DFT results

1. W (Im-3m), Y on W's site at the 1/2⟨111⟩ screw dislocation, Burgers vector 1/2⟨111⟩, line along ⟨111⟩, one defect per 8.2 Å of line: GGA-PBEsol shortest interatomic distance to Y at the core 2.76 Å, Löwdin atomic charge of Y at the dislocation core -0.42 e, lowest-energy site to core center distance 1.4 Å, ΔV/V (Voronoi) of its most favorable site in the clean core 3.4 %